Simulation summary

With transition-state theory on optB88-vdW//r²SCAN+rVV10, we obtain for AlCl3 adsorbed on a full inhibitor layer of (dimethylamino)trimethylsilane (bound by SiMe3(NMe2) + H* → SiC3H9* + C2H7N; 0.7 per nm²) on methyl-terminated amorphous SiO2 with residual OH (2.8 Si-CH3 and 1.4 OH per nm²), a model of SiOCH (slab cell with a surface area of 1.45 nm²) (remark: not checked against measurements; one patch of a glass that a learned potential made; the slab may have a lower form; with estimated vibrations) an Arrhenius E_des for intact molecular desorption at 250 °C of 1.14 eV, a log10 of the first-order rate constant for molecular desorption in s⁻¹ at 150 °C of 4.3, a log10 of the first-order rate constant for molecular desorption in s⁻¹ at 250 °C of 7.0 and a log10 of the first-order rate constant for molecular desorption in s⁻¹ at 350 °C of 8.7. Calculations on butanal adsorbed on amorphous Si3N4 with 4.3 NH2 and 4.3 NH per nm² (1.16 nm² cell) with transition-state theory on ωB97M-V//r²SCAN+rVV10 (remark: not checked against measurements; one patch of a glass that a learned potential made; the slab has a lower form) yield an Arrhenius E_des for intact molecular desorption at 250 °C of 0.63 eV, a log10 of the first-order rate constant for molecular desorption in s⁻¹ at 150 °C of 9.4, a log10 of the first-order rate constant for molecular desorption in s⁻¹ at 250 °C of 10.9, a log10 of the first-order rate constant for molecular desorption in s⁻¹ at 350 °C of 11.8 and a log10 of the first-order rate constant for molecular desorption in s⁻¹ at 450 °C of 12.5. Calculations on MoCl5 adsorbed on a full inhibitor layer of isopropanol (bound by iPrOH → C3H7O* + ½ H2; 3.9 per nm²) on clean molybdenum (110) surface (slab cell with a surface area of 1.54 nm²) with transition-state theory on r²SCAN+rVV10 (remark: not checked against measurements; the inhibitors move aside, over an unknown barrier; with estimated vibrations) yield an Arrhenius E_des for intact molecular desorption at 400 °C of 4.82 eV, a log10(ν_des / s⁻¹) for desorption of the intact molecule at 400 °C of 18.1, a log10 of the first-order rate constant for molecular desorption in s⁻¹ at 250 °C of -28.4, a log10 of the first-order rate constant for molecular desorption in s⁻¹ at 400 °C of -18.1 and a log10 of the first-order rate constant for molecular desorption in s⁻¹ at 550 °C of -11.5. With transition-state theory on ωB97M-V//r²SCAN+rVV10, we obtain for HfCl4 adsorbed on a full inhibitor layer of pyridine (bound by pyridine + H* → C5H6N*; 1.4 per nm²) on amorphous TiO2 with 4.1 OH per nm² (1.46 nm² cell) (remark: not checked against measurements; one patch of a glass that a learned potential made; the reference layer relaxed to a lower form; with estimated vibrations) an Arrhenius E_des for intact molecular desorption at 250 °C of 1.84 eV, a log10 of the first-order rate constant for molecular desorption in s⁻¹ at 150 °C of -4.1, a log10 of the first-order rate constant for molecular desorption in s⁻¹ at 250 °C of 0.1 and a log10 of the first-order rate constant for molecular desorption in s⁻¹ at 350 °C of 2.9. With transition-state theory on optB88-vdW//r²SCAN+rVV10, we obtain for HfCl4 adsorbed on W(110)-(2×1)-O (0.5 ML, threefold hollow sites) (slab cell with a surface area of 1.13 nm²) (remark: not checked against measurements) an Arrhenius E_des for intact molecular desorption at 250 °C of 1.71 eV, a log10 of the first-order rate constant for molecular desorption in s⁻¹ at 150 °C of -3.1, a log10 of the first-order rate constant for molecular desorption in s⁻¹ at 250 °C of 0.8, a log10 of the first-order rate constant for molecular desorption in s⁻¹ at 350 °C of 3.4 and a log10 of the first-order rate constant for molecular desorption in s⁻¹ at 450 °C of 5.3. With transition-state theory on r²SCAN+rVV10, we obtain for HfCl4 adsorbed on a full inhibitor layer of benzotriazole (bound by benzotriazole → C6H5N3*; 1.9 per nm²) on clean ruthenium (0001) surface (slab cell with a surface area of 1.57 nm²) (remark: not checked against measurements; with estimated vibrations) an Arrhenius E_des for intact molecular desorption at 250 °C of 2.55 eV, a log10(ν_des / s⁻¹) for desorption of the intact molecule at 250 °C of 17.6, a log10 of the first-order rate constant for molecular desorption in s⁻¹ at 150 °C of -12.8, a log10 of the first-order rate constant for molecular desorption in s⁻¹ at 250 °C of -7.0 and a log10 of the first-order rate constant for molecular desorption in s⁻¹ at 350 °C of -3.0. Calculations on Mo(CO)6 adsorbed on a full inhibitor layer of HCOOH (bound by HCOOH + OH* → CHO2* + H2O; 4.5 per nm²), less one molecule per cell, on a-Al2O3 (7.2 OH/nm²) (slab cell with a surface area of 1.11 nm²) with transition-state theory on r²SCAN+rVV10 (remark: not checked against measurements; one patch of a glass that a learned potential made; the slab has a lower form; with estimated vibrations) yield an Arrhenius E_des for intact molecular desorption at 250 °C of 0.57 eV, a log10(ν_des / s⁻¹) for desorption of the intact molecule at 250 °C of 16.4, a log10 of the first-order rate constant for molecular desorption in s⁻¹ at 150 °C of 9.6, a log10 of the first-order rate constant for molecular desorption in s⁻¹ at 250 °C of 11.0 and a log10 of the first-order rate constant for molecular desorption in s⁻¹ at 350 °C of 11.8. With transition-state theory on optB88-vdW//r²SCAN+rVV10, we obtain for (3-aminopropyl)triethoxysilane adsorbed on bare TiN(100) surface (slab cell with a surface area of 1.16 nm²) (remark: not checked against measurements; crowded by its periodic images) an Arrhenius E_des for intact molecular desorption at 250 °C of 2.73 eV, a log10 of the first-order rate constant for molecular desorption in s⁻¹ at 150 °C of -9.7, a log10 of the first-order rate constant for molecular desorption in s⁻¹ at 250 °C of -3.5, a log10 of the first-order rate constant for molecular desorption in s⁻¹ at 350 °C of 0.7 and a log10 of the first-order rate constant for molecular desorption in s⁻¹ at 450 °C of 3.7.